According to r2SCAN, a (010) slab of nickel monosilicide (NiSi) in Pnma (MnP-type structure, axes b < a < c, 16.7 Å slab, relaxed in the 1×1 cell, cut between atomic planes 1.67 Å apart, with Ni and Si outermost on both sides, for the Ni atom 0.08 Å below the outermost atom) has a vertical shift from the bulk lattice site (positive towards the vacuum) of -0.13 Å, a lateral displacement relative to the bulk-terminated position of 0.01 Å, a net Bader charge of -0.47 e and a nearest Ni–Si separation of 2.222 Å.
According to PBEsol (partly with r²SCAN force constants) + T-matrix and Boltzmann transport, the W_Al defect in zincblende aluminium phosphide (defect density 1e20 cm-3, +1 charge state, 2 unpaired spins, 300 K, BTE-RTA, electron-phonon scattering not included) (remark: the same calculation in r2SCAN missed its lab check on dopants that give free carriers; the defect's scattering is probably a little low; leaves out scattering by the defect's spin or reorientation) has a 50% accumulation frequency of the lattice thermal conductivity of 3.4 THz and a phonon MFP Λ at κ_cum/κ_L = 50% of 63 nm.
According to LDA on r²SCAN+rVV10 geometries, an orthorhombic (Pca2_1) Hf0.5Zr0.5O2(111) ferroelectric capacitor with Ru(0001) electrodes at zero bias (6 cation planes thick, ordered alloy, hcp Ru strained to fit the film, abrupt single-domain model, polarization counted from cubic fluorite, with W in place of all the outermost cations and 1 O added for each outermost cation at its top interface, polarized toward the top interface) (remark: not checked against measurements; the film became distorted at an interface) has a shift in the top-electrode electron injection barrier, referenced to the stoichiometric interface of -0.52 eV.
According to scalar-relativistic r²SCAN, the Mn + Cd system (two neutral atoms in free space) (lowest-lying state found, unrestricted orbitals) (remark: spin-contaminated, so the true ground state's may differ) has a net unpaired electron count at an internuclear distance of 2.2 Å of 5.
According to HSE06, the Ni_i defect in monoclinic hafnia in P2_1/c (charge -1, spin 1/2, about C1 symmetry, nucleus: Hf with 7 O at 2.10 to 2.29 Å and 1 Ni at 2.61 Å, 2.61 Å from the atom with the most spin) (remark: hardly checked against measurements for such a metal; this charge is never the stable one; the orbital term is left out, and may be large; the isotropic part lacks core polarization) has a ¹⁷⁷Hf HFC principal value A_ii (lowest in magnitude) of -16.1 MHz, an intermediate-magnitude principal value of the ¹⁷⁷Hf hyperfine tensor of -17.6 MHz and a ¹⁷⁷Hf HFC principal value A_ii (greatest in magnitude) of -18.8 MHz.
According to r²SCAN+rVV10//rev-vdW-DF2, the reaction Ru(chd)(CO)3* → Ru(cyclo[CH2CHCHCHCHCH])(CO)3* + H* on Ru(0001) precovered with 7.5 CO per nm² (1.59 nm² cell, chd: 1,3-cyclohexadiene) (remark: the same calculation in rev-vdW-DF2 missed its lab check on clean surfaces' barriers; the barrier may be too high, as the path starts above the reactants' lowest state) has an activation barrier relative to the adsorbed reactant of 1.62 eV, a reverse barrier referenced to the products adsorbed separately of 1.44 eV and an energy of the activated complex relative to the reactant in the gas phase of -2.39 eV.
At the r²SCAN+rVV10 level, the reaction Si-N + NH3 → Si-NH2 + H-N of one molecule with one Si-N bond in amorphous-phase Si3N4 (lowest of all such bonds tested) (remark: barely checked against measurements; a learned potential made the glass; probably about 0.2 eV too low, to judge by coupled cluster on molecules; the attacked bond doesn't fully break) shows a transition state energy E_TS (referenced to the free gas and pristine glass) of 0.58 eV.
At the r²SCAN with spin–orbit coupling level, AlScNi2 in Fm-3m (remark: not checked against measurements) shows a combined area of the spin-up and spin-down Fermi surfaces of 33.8 Å⁻², a v_F (Fermi-surface average) of 5.33 ×10⁵ m/s and a DOS at E_F of 0.541 states/(eV atom).
At the transition-state theory on HSE06-D3(BJ)//r²SCAN+rVV10 level, the reaction [C2H5O]* + Mo(NtBu)2(NMe2)2 → NMe2* + [C2H5O]Mo(NtBu)2(NMe2) (Mo(NtBu)2(NMe2)2 = bis(tert-butylimido)bis(dimethylamido)molybdenum) at a full inhibitor layer of ethanol (bound by EtOH + OH* → C2H5O* + H2O; 5.4 per nm²) on amorphous Al2O3 with 7.2 OH per nm² (1.11 nm² cell, gas at 10 Pa) (remark: not checked against measurements; from a constrained structure, not a true saddle; in the adsorbed product the ligand only bridges to the surface; one patch of a glass that a learned potential made; the constraint may raise the top; the products lie above the transition state; the slab has a lower form; with estimated vibrations) shows a log10 of the rate constant of the reverse reaction in s⁻¹ at 250 °C of 9.0.
At the DD-PBE0 level, vacant O site in amorphous In–Ga oxide (In:Ga = 2:1) (180-atom supercell, sample 6) (remark: a learned potential made the glass; not checked against measurements; corrected for the glass's own relaxation) shows a minimax barrier for long-range diffusion starting at the lowest-energy site, charge state +2 of 1.67 eV.
According to optB88-vdW//rev-vdW-DF2, MoF3(ads) → MoF2(ads) + F(ads) on Si-terminated tetragonal MoSi2(112) (remark: this method puts whole depositions too far uphill; the surface itself rearranges) has a ΔE_rxn (species adsorbed separately) of -0.50 eV.
At the PBEsol level, the band of the antisymmetric stretch of H bonded to two Si (one mode per cell) at the reacting site after the step Cl* + H* → HCl(g) (with both atoms from the first of two neighbouring top atoms that aren't dimerised (SiH-Cl and SiH-H); each site atom also has an outer H) on otherwise H-covered Si(001)-2×1 (2.4 nm² cell) (remark: not checked against measurements; the product may have lower forms) shows an out-of-plane IR intensity per cell of 7.4 km/mol.
According to r²SCAN-D4//ωB97X-D3(BJ), the gas-phase dissociative electron attachment e⁻ + SiMe3(NCO) → SiMe2(NCO) + CH3⁻ (remark: not checked against measurements) has a 0 K thermochemical threshold energy of 3.78 eV.
At the r²SCAN molecular dynamics level, a knocked-on sulfur atom in tungsten disulphide (WS2) (2H polytype, bonded to 3 W, 150-atom cell at 0 K, at r2SCAN+rVV10's lattice, kicked about 3° off the line of one of its bonds, away from that neighbour, 98° from pointing at a bonded neighbour, 133° from the c axis, on a line that passes 0.3 Å from the S atom 4.8 Å ahead, one trajectory after a recoil of 9.95 eV) shows a potential energy relative to the perfect crystal at 40.23 fs of 7.81 eV, a potential energy relative to the perfect crystal at 60.65 fs of 9.08 eV, a potential energy relative to the perfect crystal at 87.19 fs of 8.78 eV, a potential energy relative to the perfect crystal at 134.95 fs of 7.77 eV, a potential energy relative to the perfect crystal at 198.59 fs of 8.07 eV and a potential energy relative to the perfect crystal at 294.13 fs of 8.61 eV.
According to scalar-relativistic r²SCAN, the N + Xe system (two neutral atoms in free space) (lowest electronic state found, relative to the separated-atom limit) (remark: not checked against measurements) has a pair potential V(r) at r = 0.2 Å of 7024.4 eV, a pair potential V(r) at r = 0.25 Å of 4339.7 eV, a pair potential V(r) at r = 0.3 Å of 2861.5 eV, a pair potential V(r) at r = 0.35 Å of 1996.2 eV, a pair potential V(r) at r = 0.4 Å of 1444.6 eV and a pair potential V(r) at r = 0.45 Å of 1062.2 eV.
At the PBEsol + defect scattering theory level, the Pt_Rh defect in rhodium metal (Rh) in Fm-3m (remark: spin-orbit coupling would change it) shows a dilute-limit defect resistivity per at.% of 0.165 μΩ cm per at.%.
According to PBEsol, Mn at the Σ13 (510)[001] STGB in fcc Cu (1 solute atom per 0.98 nm²) (remark: only its sign in r2SCAN was checked against measurements) has an effect of solute on work of separation, per solute atom, Rice-Wang (positive = cohesion-enhancing, negative = embrittling), without solute rearrangement to other surface sites of 0.48 eV.
According to HSE06-D3(BJ)//r²SCAN+rVV10, the reaction HfCp(NMe2)3 → Hf(C5H5)(NMe2)2* + NMe2* (opening one of the surface's Si-O bonds; HfCp(NMe2)3 = (cyclopentadienyl)tris(dimethylamido)hafnium) on SiO2 (amorphous, Si-CH3 surface density 4.1/nm²) (in-plane cell area 1.45 nm²) (remark: not checked against measurements; may include the release of crowding strain; one patch of a glass that a learned potential made; the slab may have a lower form) has a reaction energy with the products still adsorbed, referenced to the separated reactants of -0.51 eV.
According to HSE06 on r²SCAN geometries, an O atom (bonded to 1 In and 3 Zn; 3.32 Å from the defect) at interstitial H (charge -1; as a hydroxyl; nearest metals Zn at 2.2 Å, Zn at 2.7 Å, In at 2.7 Å, Zn at 2.7 Å and Zn at 2.8 Å) in amorphous In-Ga-Zn oxide (In:Ga:Zn = 1:1:4) (remark: such values missed their lab check; a learned potential made the glass; it may ionize in a larger cell; metals trap two of the electrons, and in HSE06 such forms are almost never as stable as charge +1) has a ¹⁷O quadrupole coupling constant (C_Q) of 2.95 MHz.
At the r2SCAN level, an O atom (bonded to 3 In; 3.84 Å from the defect) at an O vacancy (charge +2; the missing O was bonded to 4 In; nearest metals In at 2.2 Å, In at 2.2 Å, In at 2.7 Å, In at 3.4 Å and In at 3.7 Å) in a-InGaZnO (In:Ga:Zn = 4:1:1) (remark: such values missed their lab check; a learned potential made the glass; includes a lasting rearrangement of the glass) shows a ¹⁷O quadrupole coupling constant (C_Q) of 5.17 MHz and a quadrupolar asymmetry parameter η_Q of 0.34.
According to ωB97X-D3(BJ), the transition state of the gas-phase abstraction Rh(cod)Cp + OH → Rh(cyclo[CH2CH2CHCHCH2CHCHCH])Cp + H2O (doublet path; cod: 1,5-cyclooctadiene) has an imaginary frequency magnitude of 1527 cm⁻¹, a d(Rh–O) of the additional bond between the reactants of 2.39 Å, a bond order (Mayer) of the additional Rh···O bonding interaction between the reactants of 0.38, a net Hirshfeld charge on the first reactant moiety of 0.26 e and a N_α − N_β on the first reactant fragment of 0.87.
At the LDA level, polar orthorhombic (Pca21) ZrO2 with Ti on 6.25% of the cation sites (uniform switching with polar-spacer interchange, (001) film, ε_biax = -2%, one quasirandom Zr30Ti2O64 cell) (remark: the same calculation in r2SCAN+rVV10 missed its lab check; real films switch at far lower fields) shows a forward intrinsic coercive field (maximum-slope estimate from the switching path) of 11.1 MV/cm and an E_c,int from the path's maximum slope, backward direction of 11.1 MV/cm.
At the PBEsol on HSE06 geometries level, B_C–B_Si in 4H-silicon carbide (4H polytype, charge -1, spin 1/2, on the hexagonal site of Si and the quasi-cubic site of C, about Cs symmetry, nucleus: Si with 4 C at 1.88 to 1.90 Å, 4.65 Å from the atom with the most spin, mean of 2 alike) (remark: the isotropic part lacks core polarization) shows a Si-29 contact hyperfine constant of -21.1 MHz and an axial component b of the ²⁹Si hyperfine tensor (A∥ = a + 2b) of -3.88 MHz.
At the r2SCAN level, H_i in a-In-Ga-O (In:Ga = 1:2) (180-atom supercell, sample 7) (remark: a learned potential made the glass; not checked against measurements; the RPA puts such levels lower in energy) shows a (+1/-1) CTL below the CBM (minimum-energy site for each charge, hydridic H only at -1) of -0.83 eV and a thermodynamic (+1/-1) level measured downwards from the conduction band minimum, with the site optimized separately for each charge state of -0.69 eV.